Simulation summary

When Co3O4 [Cmmm] is calculated with r²SCAN+U+rVV10, the net magnetization is 0.00 μB/atom.

When copper(I) vanadate [I-42m] is calculated with r²SCAN+U, the net magnetization is 0.00 μB/atom.

When LiVAlH6 [P-31c] is calculated with r2SCAN meta-GGA, the net magnetization is 0.00 μB/atom.

We ran r2SCAN meta-GGA on Lu(SeO3)F [P21/m] and found that its net magnetization is 0.00 μB/atom.

We ran GGA-PBE on CsKHg2I6 [C2221] and found that its net magnetization is 0.00 μB/atom.

When Cu2Mn3O8 [C2/m] is calculated with r2SCAN meta-GGA (remark: the magnetic order is undecided), the net magnetization is 0.23 μB/atom.

When NaPS3 [R-3] is calculated with HSE06 hybrid DFT, the net magnetization is 0.00 μB/atom.

We ran GGA-PBE on Li2CuO5 [Amm2] and found that its net magnetization is 0.00 μB/atom.

We ran GGA-PBE on RbBaNbO4 [P-3m1] and found that its net magnetization is 0.00 μB/atom.

We ran GGA-PBE on ruthenium diphosphide [Cmc21] and found that its net magnetization is 0.00 μB/atom.

When ScZrPd2 [Fm-3m] is calculated with r2SCAN meta-GGA, the net magnetization is 0.00 μB/atom.

When silicon carbide [Pbam] is calculated with GGA-PBE, the net magnetization is 0.00 μB/atom.

When huntite-type lanthanum scandium borate is calculated with r2SCAN meta-GGA, the net magnetization is 0.00 μB/atom.

When BaZnBr4 [I41/a] is calculated with r²SCAN+rVV10, the net magnetization is 0.00 μB/atom.

We ran r2SCAN meta-GGA on FeNiSi [P63/mmc] and found that its net magnetization is 0.00 μB/atom.

We ran GGA-PBE on Na2PdTe [P63/mmc] and found that its net magnetization is 0.00 μB/atom.

We ran GGA-PBE on AgBrCl4 [Pccm] and found that its net magnetization is 0.00 μB/atom.

We ran r²SCANh on Ba2CdS3 [Pnma] and found that its net magnetization is 0.00 μB/atom.

When Cs3Co2O5 [P21] is calculated with r²SCAN+U, the net magnetization is 0.00 μB/atom.

We ran r²SCAN+D3 on strontium selenogallate [Ama2] and found that its net magnetization is 0.00 μB/atom.

When Cu4TiS4 [P-43m] is calculated with r²SCAN+rVV10, the net magnetization is 0.00 μB/atom.

We ran r2SCAN meta-GGA on LiZr5Ga3 [P63/mcm] and found that its net magnetization is 0.00 μB/atom.

We ran HSE06+D3 on Sr2MgBr6 [R-3] and found that its net magnetization is 0.00 μB/atom.

We ran r²SCAN+rVV10 on Ir2Bi7I3 [Cm] and found that its net magnetization is 0.00 μB/atom.